DFT results

Rh7B3 [P63mc] by DFT (r2SCAN) => b* 6, CIE 1976 a,b chroma 6